Simulation summary

According to r²SCAN+U+rVV10, Fe4(C2O4)(PO4)2·2H2O (No. 14) has a me*[010] of 3.4 m_e. According to r²SCAN, Na3In3TcO8 (No. 166) has an electron eff. mass (ab plane) of 0.45 m_e and an electron effective mass along c of 0.79 m_e. At the r²SCAN+U level, BaTm2NiO5 (No. 71) shows an electron effective mass along c of 0.56 m_e, an electron effective mass me* along the a direction of 0.76 m_e and a me*[010] of 1.0 m_e. At the r²SCAN+rVV10 level, Cs2In6Ge3Te14 (No. 164) shows an electron eff. mass (ab plane) of 0.21 m_e and an electron effective mass along c of 4.3 m_e. At the r²SCAN+rVV10 level, K3AgMgCl6 (No. 166) shows an electron eff. mass (ab plane) of 0.49 m_e and an electron effective mass along c of 0.43 m_e. At the r²SCAN level, Rb2Co3S4 (Ibam) shows an electron effective mass me* along the a direction of 2.0 m_e, a me*[010] of 2.5 m_e and an electron effective mass along c of 39 m_e. According to r²SCAN+rVV10, Sr3TeSe2 (No. 71) has a me*[010] of 0.34 m_e, an electron effective mass me* along the a direction of 0.41 m_e and an electron effective mass along c of 0.42 m_e. At the r²SCAN level, double half-Heusler Ti2FeNiSb2 shows an electron eff. mass (ab plane) of 1.1 m_e and an electron effective mass along c of 1.7 m_e. According to r²SCAN, PbTiO3 (C2/c) has an effective electron mass at 23° to the ab-plane normal of 1.2 m_e, an electron m* at 4° relative to [101] of 2.1 m_e and a me*[010] of 5.9 m_e. According to r²SCAN, Rb2GeO3 (P21/c) has a me*[010] of 0.43 m_e, an electron m* at 20° relative to [101] of 0.44 m_e and an effective mass mn* for electrons 26° away from the a axis of 0.46 m_e. At the r²SCAN level, Na4TeO5 (P-1) shows an electron m* at 19° relative to [111] of 0.44 m_e, an electron m* at 6° relative to [11−1] of 0.46 m_e and an electron m* at 5° relative to [1−10] of 0.54 m_e. At the r²SCAN level, Cs3GdV2O8 (P-3m1) shows an electron eff. mass (ab plane) of 1.1 m_e and an electron effective mass along c of 2.6 m_e. According to r²SCAN, Ag3Sc3HfSe8 (No. 166) has an electron eff. mass (ab plane) of 0.90 m_e and an electron effective mass along c of 1.2 m_e. According to r²SCAN+U, CuCoPu2O8 (No. 65) has an electron effective mass along c of 1.8 m_e and an electron effective mass me* along the a direction of 7.4 m_e. According to r²SCAN+rVV10, CsPmCdTe3 (No. 63) has an electron effective mass me* along the a direction of 0.25 m_e, an electron effective mass along c of 1.4 m_e and a me*[010] of 2.0 m_e. At the r²SCAN level, La3Mo4O16F (No. 2) shows an electron m* at 20° relative to [110] of 4.3 m_e and an electron m* at 19° relative to [1−10] of 12 m_e. According to r²SCAN+rVV10, ZnC2O4N4H6 (No. 7) has a me*[010] of 1.1 m_e, an electron mass in a direction 9° away from the perpendicular to the b–c plane of 1.2 m_e and an effective mass of electrons at an angle of 9° to the crystallographic c axis of 4.8 m_e. According to r²SCAN+rVV10, SrMgCdCl6 (No. 163) has an electron eff. mass (ab plane) of 0.52 m_e and an electron effective mass along c of 0.61 m_e. At the r²SCAN level, KNb3O8 (No. 63) shows an electron effective mass me* along the a direction of 0.60 m_e and an electron effective mass along c of 0.91 m_e. At the r²SCAN level, RbBr2F11 (No. 140) shows an electron eff. mass (ab plane) of 3.2 m_e and an electron effective mass along c of 31 m_e. According to r²SCAN+U+rVV10, TlScVCl6 (No. 163) has an electron eff. mass (ab plane) of 7.0 m_e and an electron effective mass along c of 4.5 m_e. According to r²SCAN+rVV10, BaSr2MnSe4 (No. 63) has an electron effective mass me* along the a direction of 0.47 m_e, a me*[010] of 0.78 m_e and an electron effective mass along c of 1.1 m_e. According to r²SCAN+rVV10, K3NaAg2Sb2 (Pm) has a me*[010] of 0.18 m_e, an effective mass of electrons at an angle of 12° to the crystallographic c axis of 0.65 m_e and an electron mass in a direction 12° away from the perpendicular to the b–c plane of 1.0 m_e. At the r²SCAN+U level, MgMn2WO6 (No. 14) shows an effective mass mn* for electrons 20° away from the a axis of 1.3 m_e, an effective electron mass at 20° to the ab-plane normal of 1.9 m_e and a me*[010] of 2.5 m_e. According to r²SCAN, ZrZnPN (No. 166) has an electron eff. mass (ab plane) of 0.57 m_e and an electron effective mass along c of 3.3 m_e. According to r²SCAN+rVV10, C24H18N4O6PdS2 (No. 2) has an effective mass mn* for electrons 4° away from the a axis of 3.6 m_e and a me* at 25° from b of 17 m_e. At the r²SCAN+rVV10 level, Na3ScSb2Te6 (C2/m) shows a me*[010] of 0.39 m_e, an electron effective mass me* along the a direction of 0.41 m_e and a conduction-band effective mass normal to the (001) plane of 3.8 m_e. According to r²SCAN, Ba2Zn2O2TeSe (No. 156) has an electron eff. mass (ab plane) of 0.19 m_e and an electron effective mass along c of 1.3 m_e. At the r²SCAN+rVV10 level, TaOI2Br (No. 12) shows an electron mass in a direction 7° away from the perpendicular to the b–c plane of 3.5 m_e, an effective mass of electrons at an angle of 7° to the crystallographic c axis of 5.5 m_e and a me*[010] of 7.1 m_e. According to r²SCAN+rVV10, Rb2ZrAs2S6 (P-3) has an electron eff. mass (ab plane) of 2.2 m_e and an electron effective mass along c of 2.4 m_e. According to r²SCAN+rVV10, KCrP2Se2S5 (C2) has a me*[010] of 1.2 m_e, an effective electron mass at 2° to the ab-plane normal of 21 m_e and an effective mass mn* for electrons 2° away from the a axis of 39 m_e. At the r²SCAN level, Li3Ca2PaSe6 (No. 12) shows an effective mass mn* for electrons 7° away from the a axis of 45 m_e and a me*[010] of 47 m_e.